| Crystal | System | Method | Remark | Result |
|---|---|---|---|---|
| gaseous SeO2Cl2 | name: dichlorodioxoselenium | binary-encounter-Bethe (BEB) theory on Hartree-Fock orbitals with an ωB97M-V threshold | not checked against measurements | total electron impact ionisation cross-section at 15 eV 0.389 Å²; total electron impact ionisation cross-section at 20 eV 2.46 Å² |
| bare Re(0001) | ordered monolayer of the thiol C18H38S (R-SH → RS* + ½ H2, R = octadecyl), 5.08 molecules per nm², 1 per cell | rev-vdW-DF2 | this kind of calculation missed its lab check | d_SAM (top uncoated-surface atom to top adsorbate atom, excl. H) 22.3 Å |
| AlN (aluminum nitride) | (Hf_Al + Zr_Al) complex, charge -1, spin 1/2, about Cs symmetry, nucleus: Al with 4 N at 1.80 to 1.92 Å, 3.22 Å from the atom with the most spin, mean of 2 alike | hybrid DFT (HSE06) | the isotropic part lacks core polarization | ²⁷Al principal hyperfine constant A_ii (smallest in magnitude) 23.6 MHz; principal ²⁷Al hyperfine coupling of second-largest magnitude 23.7 MHz; principal ²⁷Al hyperfine coupling of largest magnitude 28.0 MHz |
| gaseous Ti(MeCp)H3 | name: trihydrido(methylcyclopentadienyl)titanium | ωB97M-V without VV10//ωB97X-D3(BJ) | - | dipole moment 2.47 D |